hexagonal tantalum diboride, Al$_\text{Ta}$ center, dopant: Al, 5.56% by HSE -> density of states within about 0.4 eV of the Fermi level 0.271 states/eV per atom
Ti5Si3 in P63/mcm, W substituting for Ti (8-fold site), 1 in 20 by r2SCAN-L (remark: doubtful: it includes the strain energy of another functional's geometry) -> substitution energy 0.62 eV
monoclinic Mo$_{2}$As$_{3}$ in P2$_{1}$/m, no. 11 by TM -> density of states within about 0.2 eV of the Fermi level 0.461 states/eV per atom
monoclinic Sc$_{4}$SbTeSeS in P2/m, no. 10 by r2SCAN-L -> formation energy -1.50 eV per atom